Computed values

Crystal & System & Theory & Remark & Smallest bond length d(Ti–N) [Å] & Distance from Ti to its farthest bonded N neighbor [Å] & Bond length between surface Ti and adsorbate N [Å] \\
\hline
clean TiN(100) surface & surface Ti atom (bonded to 5 N, and to N of the adsorbate; 0.2 Å above the adsorbate-free surface's top heavy atom) beside the adsorbed product of the step Zr(NEtMe)4 → Zr(NEtMe)3* + NEtMe*, adsorbate coverage of 0.86 per nm² & r2SCAN+rVV10 & the product may have lower forms & 2.11 & 2.30 & 1.98 \\